Relaxed structures from a DFT study of cyclo[CH2CHCHCHCHCHCHCH] adsorbed on Rh(100)

They can include metastable forms and reference structures, such as a clean host or a free molecule. Learned potentials proposed many of the starting structures, and made any amorphous part.

A slab (C8H9Rh80), relaxed in rev-vdW-DF2 with the first 48 atoms held:
97
Lattice="10.7803 0 0 0 10.7803 0 0 0 25" pbc="T T F"
Rh 0 0 6
Rh 2.695 0 6
Rh 5.39 0 6
Rh 8.085 0 6
Rh 0 2.695 6
Rh 2.695 2.695 6
Rh 5.39 2.695 6
Rh 8.085 2.695 6
Rh 0 5.39 6
Rh 2.695 5.39 6
Rh 5.39 5.39 6
Rh 8.085 5.39 6
Rh 0 8.085 6
Rh 2.695 8.085 6
Rh 5.39 8.085 6
Rh 8.085 8.085 6
Rh 1.347 1.347 7.906
Rh 4.043 1.347 7.906
Rh 6.738 1.347 7.906
Rh 9.433 1.347 7.906
Rh 1.347 4.043 7.906
Rh 4.043 4.043 7.906
Rh 6.738 4.043 7.906
Rh 9.433 4.043 7.906
Rh 1.347 6.738 7.906
Rh 4.043 6.738 7.906
Rh 6.738 6.738 7.906
Rh 9.433 6.738 7.906
Rh 1.347 9.433 7.906
Rh 4.043 9.433 7.906
Rh 6.738 9.433 7.906
Rh 9.433 9.433 7.906
Rh 0 0 9.811
Rh 2.695 0 9.811
Rh 5.39 0 9.811
Rh 8.085 0 9.811
Rh 0 2.695 9.811
Rh 2.695 2.695 9.811
Rh 5.39 2.695 9.811
Rh 8.085 2.695 9.811
Rh 0 5.39 9.811
Rh 2.695 5.39 9.811
Rh 5.39 5.39 9.811
Rh 8.085 5.39 9.811
Rh 0 8.085 9.811
Rh 2.695 8.085 9.811
Rh 5.39 8.085 9.811
Rh 8.085 8.085 9.811
Rh 1.346 1.349 11.717
Rh 4.043 1.349 11.723
Rh 6.738 1.349 11.723
Rh 9.434 1.351 11.723
Rh 1.344 4.039 11.719
Rh 4.056 4.05 11.735
Rh 6.739 4.062 11.75
Rh 9.419 4.051 11.738
Rh 1.348 6.737 11.719
Rh 1.354 9.435 11.722
Rh 4.051 9.427 11.736
Rh 6.74 9.425 11.743
Rh 9.433 9.432 11.731
Rh 4.045 6.731 11.751
Rh 6.72 6.743 11.77
Rh 9.419 6.734 11.751
Rh 0.004 0.005 13.549
Rh 2.692 0.009 13.547
Rh 5.392 0.021 13.542
Rh 8.095 0.013 13.545
Rh 2.692 2.69 13.549
Rh 5.386 2.676 13.543
Rh 8.088 2.676 13.545
Rh 0.017 5.385 13.539
Rh 2.663 5.37 13.535
Rh 0.017 8.093 13.534
Rh 2.668 8.096 13.546
Rh 0 2.694 13.552
Rh 8.092 8.11 13.622
Rh 5.345 5.346 13.715
Rh 8.089 5.368 13.665
Rh 5.402 8.135 13.694
C 4.662 7.468 15.648
C 4.894 6.035 15.74
C 8.352 6.557 15.678
H 3.587 7.708 15.737
C 8.095 7.979 15.725
C 6.063 5.21 15.799
C 7.505 5.405 15.764
H 9.41 6.309 15.83
C 5.533 8.587 15.789
H 3.987 5.491 16.039
H 9.016 8.521 15.986
H 4.983 9.52 15.975
H 5.822 4.192 16.126
H 8.036 4.514 16.121
C 6.903 8.608 16.427
H 7.16 9.669 16.572
H 6.823 8.164 17.442

A slab (C8H9Rh80), relaxed in rev-vdW-DF2 with the first 48 atoms held:
97
Lattice="10.7803 0 0 0 10.7803 0 0 0 25" pbc="T T F"
Rh 0 0 6
Rh 2.695 0 6
Rh 5.39 0 6
Rh 8.085 0 6
Rh 0 2.695 6
Rh 2.695 2.695 6
Rh 5.39 2.695 6
Rh 8.085 2.695 6
Rh 0 5.39 6
Rh 2.695 5.39 6
Rh 5.39 5.39 6
Rh 8.085 5.39 6
Rh 0 8.085 6
Rh 2.695 8.085 6
Rh 5.39 8.085 6
Rh 8.085 8.085 6
Rh 1.347 1.347 7.906
Rh 4.043 1.347 7.906
Rh 6.738 1.347 7.906
Rh 9.433 1.347 7.906
Rh 1.347 4.043 7.906
Rh 4.043 4.043 7.906
Rh 6.738 4.043 7.906
Rh 9.433 4.043 7.906
Rh 1.347 6.738 7.906
Rh 4.043 6.738 7.906
Rh 6.738 6.738 7.906
Rh 9.433 6.738 7.906
Rh 1.347 9.433 7.906
Rh 4.043 9.433 7.906
Rh 6.738 9.433 7.906
Rh 9.433 9.433 7.906
Rh 0 0 9.811
Rh 2.695 0 9.811
Rh 5.39 0 9.811
Rh 8.085 0 9.811
Rh 0 2.695 9.811
Rh 2.695 2.695 9.811
Rh 5.39 2.695 9.811
Rh 8.085 2.695 9.811
Rh 0 5.39 9.811
Rh 2.695 5.39 9.811
Rh 5.39 5.39 9.811
Rh 8.085 5.39 9.811
Rh 0 8.085 9.811
Rh 2.695 8.085 9.811
Rh 5.39 8.085 9.811
Rh 8.085 8.085 9.811
Rh 1.347 1.347 11.723
Rh 4.042 1.347 11.723
Rh 6.739 1.346 11.717
Rh 9.431 1.344 11.723
Rh 4.034 4.049 11.736
Rh 6.731 4.041 11.722
Rh 9.432 4.043 11.731
Rh 1.345 4.052 11.743
Rh 6.737 6.739 11.72
Rh 9.445 6.741 11.75
Rh 1.347 9.414 11.749
Rh 4.03 9.426 11.735
Rh 6.742 9.436 11.719
Rh 9.447 9.424 11.739
Rh 1.365 6.734 11.77
Rh 4.04 6.744 11.751
Rh 2.7 0.021 13.542
Rh 5.393 0.005 13.549
Rh 10.778 0.021 13.544
Rh 2.693 2.675 13.542
Rh 5.393 2.686 13.547
Rh 8.081 2.69 13.549
Rh 10.77 2.683 13.545
Rh 5.416 5.38 13.547
Rh 8.069 5.382 13.534
Rh 5.422 8.105 13.536
Rh 8.069 8.09 13.539
Rh 8.085 0.001 13.552
Rh 10.773 5.37 13.617
Rh 2.681 5.342 13.697
Rh 2.741 8.131 13.713
Rh 10.774 8.109 13.67
C 10.76 5.541 15.715
H 4.491 5.759 15.744
C 3.419 6.011 15.652
C 10.518 6.969 15.68
C 3.203 7.447 15.738
C 2.535 4.903 15.794
H 9.464 7.228 15.844
C 0.599 8.107 15.769
C 2.044 8.286 15.798
H 3.073 3.965 15.985
H 9.832 5.01 15.976
H 4.117 7.981 16.031
H 0.081 9.008 16.12
H 2.298 9.302 16.122
C 1.161 4.901 16.425
H 0.891 3.843 16.573
H 1.242 5.348 17.44

A slab (C8H9Rh80), relaxed in rev-vdW-DF2 with the first 48 atoms held:
97
Lattice="10.7803 0 0 0 10.7803 0 0 0 25" pbc="T T F"
Rh 0 0 6
Rh 2.695 0 6
Rh 5.39 0 6
Rh 8.085 0 6
Rh 0 2.695 6
Rh 2.695 2.695 6
Rh 5.39 2.695 6
Rh 8.085 2.695 6
Rh 0 5.39 6
Rh 2.695 5.39 6
Rh 5.39 5.39 6
Rh 8.085 5.39 6
Rh 0 8.085 6
Rh 2.695 8.085 6
Rh 5.39 8.085 6
Rh 8.085 8.085 6
Rh 1.347 1.347 7.906
Rh 4.043 1.347 7.906
Rh 6.738 1.347 7.906
Rh 9.433 1.347 7.906
Rh 1.347 4.043 7.906
Rh 4.043 4.043 7.906
Rh 6.738 4.043 7.906
Rh 9.433 4.043 7.906
Rh 1.347 6.738 7.906
Rh 4.043 6.738 7.906
Rh 6.738 6.738 7.906
Rh 9.433 6.738 7.906
Rh 1.347 9.433 7.906
Rh 4.043 9.433 7.906
Rh 6.738 9.433 7.906
Rh 9.433 9.433 7.906
Rh 0 0 9.811
Rh 2.695 0 9.811
Rh 5.39 0 9.811
Rh 8.085 0 9.811
Rh 0 2.695 9.811
Rh 2.695 2.695 9.811
Rh 5.39 2.695 9.811
Rh 8.085 2.695 9.811
Rh 0 5.39 9.811
Rh 2.695 5.39 9.811
Rh 5.39 5.39 9.811
Rh 8.085 5.39 9.811
Rh 0 8.085 9.811
Rh 2.695 8.085 9.811
Rh 5.39 8.085 9.811
Rh 8.085 8.085 9.811
Rh 1.337 1.349 11.728
Rh 4.048 1.345 11.716
Rh 6.748 1.358 11.738
Rh 9.428 1.368 11.745
Rh 1.351 4.045 11.744
Rh 4.049 4.041 11.723
Rh 6.758 4.038 11.745
Rh 9.45 4.06 11.749
Rh 1.34 6.73 11.739
Rh 4.031 6.727 11.735
Rh 6.739 6.728 11.728
Rh 9.435 6.741 11.744
Rh 1.336 9.421 11.735
Rh 4.04 9.43 11.714
Rh 6.735 9.438 11.716
Rh 9.431 9.44 11.723
Rh 8.081 -0.001 13.549
Rh 2.736 2.655 13.524
Rh 5.389 2.691 13.549
Rh 5.385 5.387 13.543
Rh 2.709 8.099 13.549
Rh 5.381 8.088 13.545
Rh 8.046 8.126 13.524
Rh 2.698 10.772 13.545
Rh 10.778 10.775 13.543
Rh 5.39 0 13.55
Rh 8.109 2.718 13.649
Rh 2.731 5.398 13.582
Rh 0.008 8.121 13.582
Rh 0.038 2.678 13.65
Rh 8.068 5.428 13.651
Rh 0.045 5.436 13.756
C 1.019 4.718 15.527
H 2.141 4.778 15.542
C 10.107 6.409 15.527
H 10.166 7.531 15.543
C 0.604 3.315 15.625
C 8.704 5.994 15.625
C 10.059 2.771 15.732
C 8.703 3.311 15.698
C 8.162 4.667 15.732
H 1.391 2.616 15.947
H 8.005 6.78 15.948
H 10.057 1.733 16.082
H 7.124 4.664 16.082
H 7.994 2.602 16.153
C 0.379 5.77 16.42
H 1.13 6.522 16.704
H 10.728 5.338 17.342
